Simulation summary

trigonal Si3N4(10-10)/orthorhombic Sb2Se3(100)
functional: r2SCAN+rVV10
work of separation: 0.798 J/m²
shortest distance across: 2.06 Å
interface dipole: -0.213 eV

film of wurtzite-derived Mg2PN3(100) on cubic perovskite SrMnO3(111)
functional: r2SCAN+rVV10 with HSE06 band edges
valence offset (film less substrate): 1.00 eV
conduction offset (film less substrate): 4.20 eV

chalcopyrite ZnSnP2 [I-42d]
functional: r²SCAN
density: 4.52 g/cm³
energy above competing phases: -26 meV/atom
cohesive energy: 3.15 eV/atom
lab value: density = 4.527 g/cm³ (chalcopyrite, X-ray)

orthorhombic CuSe2(101)/tetragonal InGaAs2(100) [zincblende (110)], lattice match 2
functional: r2SCAN+rVV10
remark: this method failed a lab check: work of separation
work of separation: 0.567 J/m²

HfSe2/MoSSe van der Waals heterostructure
functional: r2SCAN+rVV10 with HSE06 band edges
electron barrier from the lower sheet into the upper: -1.07 eV

tetragonal TiAl(110)/trigonal BaMg2Sb2(0001)
functional: r2SCAN+rVV10
remark: this method failed a lab check: work of separation
work of separation: 1.37 J/m²

film of Sn(100) on corundum-structured Al2O3(0001)
functional: r2SCAN+rVV10
spacing: 2.46 Å

film of fcc Cu(111) on tetragonal BaTe2(100)
functional: r2SCAN+rVV10 with HSE06 band edges
remark: this method failed a lab check: a barrier's change between two metals on one substrate
electron barrier: 0.912 eV
hole barrier: 0.168 eV

face-centered cubic Au(110)/orthorhombic Rh2S3(100), lattice match 2
functional: r2SCAN+rVV10
remark: this method failed a lab check: work of separation
work of separation: 1.47 J/m²

(112)-oriented ZrCuGeAs surface [P4/nmm]
functional: r²SCAN
surface energy: 1.25 J/m²

BaCu2S2 [I4_1/amd]
functional: r²SCAN
bulk modulus: 42 GPa

TiN contact on InAlAs2(110)
functional: r2SCAN with HSE06 band edges
remark: this method failed a lab check: a barrier's change between two contacts on one III–V crystal; this method failed a lab check: a barrier's change between two nitrides or other such compounds on Si or Ge
electron barrier: 0.356 eV
hole barrier: 1.00 eV

P21/m TiS3(10-1) on Pm-3m SrTiO3(110)
functional: r2SCAN+rVV10
work of separation: 0.601 J/m²
shortest distance across: 2.09 Å
interface dipole: 0.286 eV

hexagonal close-packed Os(0001)/hexagonal V2AlC(0001)
functional: r2SCAN+rVV10
work of separation: 6.25 J/m²
shortest distance across: 2.38 Å
contact potential: 0.526 eV

P43212 SiO2(101) on Fm-3m NaI(110)
functional: r2SCAN+rVV10
work of separation: 1.18 J/m²
shortest distance across: 2.10 Å
interface dipole: 2.25 eV

P63/mmc Zn(0001) on I4/mmm WSi2(110)
functional: r2SCAN+rVV10
work of separation: 2.37 J/m²
shortest distance across: 2.65 Å
contact potential: -0.193 eV

cubic TmMg(110)/anti-ThCr2Si2-type La2BiO2(101)
functional: r2SCAN+rVV10
work of separation: 1.87 J/m²
shortest distance across: 2.09 Å
contact potential: 0.660 eV

PbFCl-type NdSF(001)/cubic BaSnO3(110), lattice match 2
functional: r2SCAN+rVV10
work of separation: 1.11 J/m²
shortest distance across: 2.34 Å
interface dipole: 1.65 eV

rhombohedral Th3N4(0001)/tetragonal SnO2(100)
functional: r2SCAN+rVV10
work of separation: 1.56 J/m²
shortest distance across: 2.10 Å
interface dipole: -1.50 eV

P-31m Ta2N(0001) on Fd-3m ZrMo2(111)
functional: r2SCAN+rVV10
work of separation: 6.63 J/m²
shortest distance across: 2.72 Å
contact potential: 0.154 eV

tetragonal Sn(100)/tetragonal Sr4As2O(110)
functional: r2SCAN+rVV10
remark: this method failed a lab check: work of separation
work of separation: 0.931 J/m²

cubic LaRh2(111)/hexagonal SrIn2P2(0001)
functional: r2SCAN+rVV10
remark: this method failed a lab check: work of separation
work of separation: 2.65 J/m²

film of orthorhombic Y4C5(010) on cubic MgSe2(110)
functional: r2SCAN+rVV10 with HSE06 band edges
remark: this method failed a lab check: a barrier's change between two metals on one substrate
electron barrier: 0.730 eV
hole barrier: 1.94 eV

R-3m CaCN2(11-20) on Fd-3m Ge(110)
functional: r2SCAN+rVV10
work of separation: 0.897 J/m²
shortest distance across: 2.03 Å
interface dipole: -1.89 eV